First-principles data

compound; space group; system; theory; remark; result
gas-phase dissociative ionization e⁻ + SiMe2(nBu) → SiMe2⁺ + nBu + 2 e⁻; -; -; PBE0-D3(BJ)//ωB97X-D3(BJ); not checked against measurements; thermochemical threshold energy at 0 K 10.23 eV
InGaZnO4 (R3m) with Sb on 6.25% of the Zn sites (7.7×10²⁰ cm⁻³); -; crystal with Ga and Zn in separate layers, periodic array of neutral dopants, at the undoped r2SCAN lattice, site symmetry m, no spin-orbit coupling; r²SCAN; not checked against measurements; dopant scattering potential for electrons (rms matrix element times cell volume, between states 0.60 Å⁻¹ apart and 1.09 eV from the band edge) 160 eV Å³
an isolated pair of neutral Rh and Pb atoms; -; lowest electronic state found, spin-unrestricted; scalar-relativistic r2SCAN; -; "expectation value of S² (1.5 Å apart) 0.76; expectation value of S² (1.6 Å apart) 0.75; expectation value of S² (1.8 Å apart) 0.76; expectation value of S² (2 Å apart) 0.76; expectation value of S² (2.2 Å apart) 0.78; expectation value of S² (2.4 Å apart) 0.88"
substitutional nitrogen impurity (N_O) in amorphous In-Ga-Zn-O of composition In:Ga:Zn = 5:1:3; -; O site originally coordinated by two Zn at 1.91 and 1.98 Å and two In at 2.16 and 2.23 Å; r²SCAN; "a learned potential made the glass; not checked against measurements, and a related check on crystals missed; a single hole may be bound too weakly; one site in one model"; "transition level below conduction band (+1/0) 0.59 eV; transition level below conduction band (0/-1) 0.71 eV; transition level above valence band (+1/0) 0.40 eV; transition level above valence band (0/-1) 0.28 eV"
Ti(N(CH3)2) adsorbed on Si-terminated C49-TiSi2(021) (axes a < c < b); -; -; r2SCAN+rVV10//rev-vdW-DF2; the same calculation in rev-vdW-DF2 missed its lab check; formation energy (against Ti(s), CH4(g), NH3(g) and H2(g)) 0.02 eV
ZrO2 in the tetragonal P42/nmc phase with 12.5% silicon substitution on the cation sublattice; -; no applied stress, one SQS realization with cell contents Zr28Si4O64; r²SCAN; "not checked against measurements; the tetragonal cell is distorted, and is tetragonal only on average"; computed band gap (counting any defect levels) 4.43 eV
tetragonal (P42/nmc) ZrO2 with La on 3.12% of the cation sites, Al on 3.12% of the cation sites and compensating vacancies on 1.56% of the O sites; -; stress-free, one quasi-random Zr30LaAlO63 cell; r²SCAN; "the same calculation in r2SCAN+rVV10 missed its lab check; the tetragonal cell is distorted, and is tetragonal only on average"; "mean static permittivity (at fixed strain) 43.5; lowest principal static permittivity (at fixed strain) 20.3; middle principal static permittivity (at fixed strain) 47.5; highest principal static permittivity (at fixed strain) 62.7"
the reaction Ti(NH2)I2* → Ti(NH)I2* + H* on N/Ti-terminated TiN(100); -; -; optB88-vdW//rev-vdW-DF2; this method puts whole depositions too far uphill; reaction energy (each species adsorbed separately) 0.31 eV
Rh2Si; Pnma, No. 62; native rhodium interstitial (Rh_i); PBEsol + transition-state theory with r2SCAN vibrations; the same calculation in r2SCAN missed its lab check on diffusion in compounds; log10 of the defect's own diffusion coefficient in cm²/s at 300 °C (along a) -6.7
4H-SiC(0001), with one H on each top Si atom; -; etch step (*C)3SiH + I(g) → (*C)3Si• + HI(g) (I• taking H), 0.98 nm² cell; r2SCAN+rVV10; "not checked against measurements; on the hexagonally stacked one of this polytype's two terraces; without the halogen atom's spin-orbit coupling"; "adsorption energy before reaction (negative if bound) -0.39 eV; reaction energy (from the separated reactants to the separated products) 0.52 eV"
reaction Ir(MeCp)(chd)* + H* → Ir(chd)* + MeCpH* on Ir(211); -; MeCpH: 1-methylcyclopentadiene, chd: 1,3-cyclohexadiene; harmonic transition-state theory on RPBE//rev-vdW-DF2; "the saddle is only one stage's, and another may be higher; DFT didn't follow the whole path"; "log10 of the forward rate constant in s⁻¹ (200 °C, per site at unit coverages) -14.1; log10 of the forward rate constant in s⁻¹ (300 °C, per site at unit coverages) -9.4; log10 of the forward rate constant in s⁻¹ (400 °C, per site at unit coverages) -6.1; log10 of the backward rate constant in s⁻¹ (300 °C, per site at unit coverages) -20.0"
single Ni adatom on the Ni(111) surface; -; -; RPBE; -; "distance to the nearest Ni atom (at its lowest site) 2.33 Å; height above the clean surface's outermost atom (at its lowest site) 1.82 Å; Bader charge (at its lowest site) 0.07 e; magnitude of its Hirshfeld spin moment (at its lowest site) 0.89 μB; energy in the hcp hollow less that in the fcc hollow 0.009 eV"
rutile tin(IV) oxide; -; hydrogen–indium defect pair (H_i–In_Sn), ground-state configuration in each charge state; HSEsol; not checked against measurements; "transition level above valence band (+1/0) 0.17 eV; pressure coefficient of the transition level's height above the valence band (+1/0) -6 meV/GPa; pressure coefficient of the transition level's depth below the conduction band (+1/0) 60 meV/GPa"
reaction of [TaO(OH)3(H2O)2] with H4SiO4 in water to give [Ta(H3SiO4)(OH)4(H2O)] and H2O; -; ligand, in any protonation state: silicate; PBE0-D3(BJ)/SMD//B3LYP-D4 with no outer waters; not checked against measurements, and ωB97M-V/SMD's mean absolute error on binding constants is 8.1 log units; log10 of the equilibrium constant at 25 °C 5.0
free sheet of graphene; -; one impact of a neutral 35 eV Ar atom, incident along the normal, aimed at a point 0.1 Å from the middle of the widest gap between the top atoms, on a line that passes 1.32 Å from C at the top and 1.36 Å from C at the top, slab at 0 K; r2SCAN molecular dynamics; "not checked against measurements; one trajectory, not a mean"; "kinetic energy of the reflected Ar 1.51 eV; share of its energy that the reflected Ar keeps 4.3 %; exit angle of the reflected Ar (from the normal) 6 degrees; scattering angle of the reflected Ar (from its incident direction) 174 degrees"
S at the Σ13 (510)[001] symmetric tilt grain boundary in fcc Cu; -; one solute atom per 0.98 nm²; GGA-PBEsol; only its sign in r2SCAN was checked against measurements; Rice-Wang change in the work of separation per solute atom (negative if embrittling) (solute left where the cleavage finds it) -1.48 eV
Mn5Si3-type Y5Si3; -; after r2SCAN structural relaxation; HSE06 + Boltzmann transport with a constant mean free path; the same calculation in r2SCAN missed its lab check; "ordinary weak-field Hall coefficient at 295 K (negative if electron-like) (field along a) -9.89 ×10⁻¹⁰ m³/C; ordinary weak-field Hall coefficient at 295 K (negative if electron-like) (field along c) -28.6 ×10⁻¹⁰ m³/C; ordinary weak-field Hall coefficient at 295 K (negative if electron-like) (averaged over directions) -16.1 ×10⁻¹⁰ m³/C"
NiCl2(10-14) surface; -; ligand transfer Cl* + HCOOH → HCOO* + HCl, which hands HCOO to a top Ni atom (originally bonded to 5 Cl), simulation cell with a 1.44 nm² cross-section parallel to the surface; transition-state theory on RPBE//r2SCAN+rVV10; "r2SCAN+rVV10 missed its lab check on barriers; a lower path may exist; the products lie above the transition state"; "log10 of the rate of crossing the barrier in s⁻¹ (from the gas at 1 Torr, per free site, 150 °C) -10.8; log10 of the rate of crossing the barrier in s⁻¹ (from the gas at 1 Torr, per free site, 250 °C) -8.5; log10 of the rate of crossing the barrier in s⁻¹ (from the gas at 1 Torr, per free site, 350 °C) -7.0; log10 of the rate constant of crossing the barrier in s⁻¹ (from the adsorbed state, 150 °C) -1.7; log10 of the rate constant of crossing the barrier in s⁻¹ (from the adsorbed state, 250 °C) 1.1; log10 of the rate constant of crossing the barrier in s⁻¹ (from the adsorbed state, 350 °C) 3.0"
a shorted capacitor of wurtzite AlN (0001) between Ti-ended TiN(111) electrodes; -; 12 cation planes thick, rock-salt TiN strained to fit the film, abrupt single-domain model; r2SCAN+rVV10; not checked against measurements; "lower principal strain of the electrode to fit the film (positive if tensile) 3.9 %; higher principal strain of the electrode to fit the film (positive if tensile) 3.9 %"
Al3Y; P63/mmc; interstitial O; r2SCAN + defect scattering theory; not checked against measurements; "residual resistivity in the dilute limit (averaged over directions) 36.5 μΩ cm per at.%; residual resistivity in the dilute limit (along a) 49.5 μΩ cm per at.%; residual resistivity in the dilute limit (along c) 10.5 μΩ cm per at.%"
(0001)-oriented β-Si3N4 surface functionalized with chlorine at 6.0 atoms/nm² and NH at 6.0 groups/nm²; -; reaction Cl* + SiMe3(NMe2) → NMe2* + SiMe3Cl (SiMe3(NMe2) = (dimethylamino)trimethylsilane), cell footprint 1.50 nm²; ωB97M-V//r2SCAN+rVV10 with a CCSD(T) cluster correction; "r2SCAN+rVV10 missed its lab check on barriers; the saddle covers only part of the step"; transition-state energy (relative to the separated reactants) 3.33 eV
hydroxylated monoclinic HfO2(001), with 7.6 bridging OH per nm²; -; "O atom (in C5H7O2; bonded to C, and to Hf of the surface) of reacted acetylacetone (enol) (split into C5H7O2 (on Hf) and H (on O)), coverage 0.95 per nm²"; r2SCAN+rVV10; other products may be lower; "bond length O-C 1.28 Å; bond length O-Hf (to the surface) 2.11 Å; height above the adsorbate-free surface's top heavy atom 0.9 Å"
methylated amorphous SiO2 (a model of SiOCH), with 2.8 Si-CH3 and 1.4 OH per nm², carrying the product of C-H* + RuO4 → C-(RuO4·H)*; -; reaction RuO2(OH)(μ-O)* + H2 → RuHO2(μ-O)* + H2O, cell footprint 1.45 nm²; r2SCAN+rVV10; "one patch of a glass that a learned potential made; the slab may have a lower form"; "Bader charge of the reacting Ru atom at the transition state 2.00 e; Bader charge of the reacting O atom at the transition state -1.07 e"
amorphous HfO2 on amorphous In3GaZn2O8; -; model's 5 O atoms bonded to two In and two Zn in the amorphous In3GaZn2O8 in a stack; PBEsol on HSE06 geometries; "atoms' shifts narrowly missed their lab check; one small model of the interface"; "mean initial-state O 1s binding-energy shift (relative to the mean line inside the amorphous In3GaZn2O8) 0.07 eV; lowest initial-state O 1s binding-energy shift (relative to the mean line inside the amorphous In3GaZn2O8) -0.35 eV; highest initial-state O 1s binding-energy shift (relative to the mean line inside the amorphous In3GaZn2O8) 0.53 eV"
hydroxylated alpha-Al2O3 (0001) carrying 15.3 × 10¹⁴ bridging OH/cm²; -; "band of the O-H stretch of hydrogen-bonded OH bonded to two Al and Hf (the lower in wavenumber of 2 such; one mode per cell) at the reacting site after the step O-HfCl3* + H2O → O-HfCl2(OH)* + HCl (earlier: HfCl4 binds at O-H and loses Cl as HCl), cell covering 1.4 square nanometres"; r2SCAN+rVV10; "such values missed their lab check in r2SCAN+rVV10; the product may have lower forms"; "harmonic wavenumber 3379 cm-1; harmonic wavenumber with D in place of H 2461 cm-1"
O-site vacancy in amorphous quaternary In–Ga–Zn–O, In:Ga:Zn = 1:1:4; -; 156-atom model no. 1; HISS + transition-state theory with r2SCAN prefactors; "a learned potential made the glass; not checked against measurements"; "activation energy of the defect's diffusivity (charge +2, 100 to 400 °C) 1.87 eV; log10 of the diffusivity's Arrhenius prefactor in cm²/s (charge +2, 100 to 400 °C) -1.6"
wurtzite zinc monoxide; P63mc, No. 186; phosphorus-on-zinc substitution (PZn), +3 charge state, 1 × 10²⁰ defects per cm³, excluding scattering by free carriers, isotropic average; HSE06 (partly with r2SCAN force constants) + T-matrix and Boltzmann transport; "the same calculation in r2SCAN missed its lab check on dopants that give free carriers; the defect's scattering is probably a little low"; "reduction of the lattice thermal conductivity at 300 K 56 %; added thermal resistivity at 300 K 23 m K/kW"
tantalum(III) nitride (TaN); P-6m2, No. 187; WC structure, under uniaxial tensile stress along [0001]; GGA-PBEsol; -; true tensile stress (at 15% tensile strain) 85.3 GPa
a-InGaZnO (In:Ga:Zn = 2:1:1); -; "O atom (bonded to 3 In; 3.94 Å from the defect) at an O vacancy (charge 0; the missing O was bonded to 4 In; nearest metals In at 1.7 Å, In at 1.9 Å, In at 2.4 Å, In at 2.7 Å and In at 3.6 Å)"; r²SCAN; "not checked against measurements; a learned potential made the glass; with the core hole its sign may differ"; "initial-state O 1s binding-energy shift (relative to its element's mean in the defect-free film) -0.20 eV; initial-state O 1s binding-energy shift (relative to the same atom without the defect) 0.15 eV"
2H-aluminium nitride; -; Ni_i migration, path: the lowest for long-range travel within one plane, charge 0; HSE; not checked against measurements; "lowest principal value of the saddle's elastic dipole less the ground state's orientation average (positive if it expands the crystal) -2.0 eV; middle principal value of the saddle's elastic dipole less the ground state's orientation average (positive if it expands the crystal) 2.2 eV; highest principal value of the saddle's elastic dipole less the ground state's orientation average (positive if it expands the crystal) 4.0 eV"
C49 ZrSi2(001) with a flat, clean surface; -; primitive surface unit cell; r²SCAN; not checked against measurements; fraction of electrons reflected into another band 0.23
Mo(110) with half a monolayer of O adsorbed at three-fold hollows in a (2×1) pattern; -; "C atom (in CO; bonded to O, and to 3 Mo of the surface) of reacted tricarbonyl(2,3-dimethylbutadiene)ruthenium (split into C8H10O2Ru (on Mo and O) and CO (on Mo)), at a coverage of 0.89/nm²"; PBEsol ΔSCF on r2SCAN+rVV10 geometries; "its lab check passed, but had no case like this; other products may be lower"; core-level C 1s binding energy (from the Fermi level, calibrated to one measured line) 285.43 eV